{"formula": "MnTa3S8", "sg": "P63mc", "xc": "r2SCAN", "shortest Ta–S bond length [Å]": 2.42, "shortest Mn–S bond length [Å]": 2.47}
{"formula": "Hf4AlP", "sg": "P4/mcc", "xc": "r2SCAN", "distance between nearest aluminum atoms [Å]": 2.63, "distance between nearest phosphorus atoms [Å]": 2.63, "shortest Hf–P bond length [Å]": 2.75}
{"formula": "Cr3C", "sg": "Cmcm", "xc": "r2SCAN", "shortest Cr–C bond length [Å]": 2.08}
{"formula": "CsMnCl3·2H2O", "sg": "Pcca", "xc": "r2SCAN+U", "shortest O–H bond length [Å]": 0.98, "shortest H–Cl bond length [Å]": 2.19, "shortest Mn–O bond length [Å]": 2.20, "shortest Mn–Cl bond length [Å]": 2.55, "shortest Cs–Cl bond length [Å]": 3.52}
{"formula": "Sc3PdCu8", "sg": "P3m1", "xc": "r2SCAN", "distance between nearest copper atoms [Å]": 2.41, "shortest Sc–Cu bond length [Å]": 2.73, "shortest Pd–Cu bond length [Å]": 2.80}
{"formula": "Ti8C3As2N3", "sg": "P-3m1", "xc": "r2SCAN", "shortest Ti–C bond length [Å]": 2.10, "shortest Ti–N bond length [Å]": 2.11, "shortest Ti–As bond length [Å]": 2.59}
{"formula": "Sc6Ni2Al", "sg": "Immm", "xc": "r2SCAN", "distance between nearest nickel atoms [Å]": 2.33, "shortest Sc–Ni bond length [Å]": 2.53, "shortest Sc–Al bond length [Å]": 2.83}
{"formula": "Ca3Pd7Ga4", "sg": "C2/m", "xc": "r2SCAN", "shortest Pd–Ga bond length [Å]": 2.51, "shortest Ca–Ga bond length [Å]": 2.96, "shortest Ca–Pd bond length [Å]": 3.00}